## α-cristobalite SiO2(101) with 4.9 single silanols per nm², O atom (in C9H24N3O3Zr; bonded to 2 O) of the adsorbed product of the step O-Zr(NEtMe)3* + O3 → O-Zr(NEtMe)2(NMeCHMe-OOOH)* (earlier: Zr(NEtMe)4 binds at O-H and loses NEtMe as HNEtMe), coverage 0.61 per nm²
r2SCAN on r2SCAN+rVV10 geometries results
remark: the product may have lower forms; less sure, as electrons probably drifted into a level that the hole pulls down
final-state Bader charge of O, including the core-hole charge: 0.00 e
increase in the adsorbate's Bader electron population with the core hole (an overestimate of the charge transfer): 0.09

## zinc-blende GaP [F-43m], Hg on Ga's site, charge 0, spin 1/2, about Cs symmetry, nucleus: P with 4 Ga at 2.36 to 2.37 Å, 3.76 Å from the atom with the most spin, mean of 2 alike
HSE06 results
remark: probably depends on the cell's size; sensitive to the k-mesh; the isotropic part lacks core polarization
³¹P HFC Axx (principal value of smallest magnitude): -1.55 MHz
³¹P hyperfine parameter Ayy (principal value of intermediate magnitude): -2.04 MHz
largest-magnitude principal value of the ³¹P hyperfine tensor: 54.3 MHz

## amorphous InGaZnO4, reaction Zn-O + H2S → Zn-SH + H-O of one molecule with one Zn-O bond, at one 2.06 Å bond picked as typical, with the attacked Zn bonded to 5 O, and the leaving O to 1 Ga, 1 Zn and 2 In at angles of 95°, 104° and 125° to the bond
r2SCAN on r2SCAN+rVV10 geometries results
remark: the same calculation in r2SCAN+rVV10 missed its lab check on reaction energies; a learned potential made the glass; other bonds change too; the search is unsure in glasses with a metal; the molecule falls apart with no barrier; includes a lasting rearrangement of the glass
E(product) − E(empty glass) − E(free molecule): 2.08 eV

## 2H-AlN, pair made of Hf at the Al position and Y at the Al position (Hf(Al)–Y(Al)), charge state +1
r2SCAN results
remark: such values missed their lab check
ΔEB(N 1s) w.r.t. perfect bulk (initial-state approx., 1 atom, 4.2 Å from defect center): 1.11 eV